triclinic ordered ZrTa₀.₅Nb₂.₅S₆ [P1] / PET-MAD-S 1.6 (machine-learned potential) / mean atomic volume 21.3 Å^3/atom
Cd2HgZnTeSe2S [Pm] / PBEsol+D3(BJ) / mean atomic volume 26.2 Å^3/atom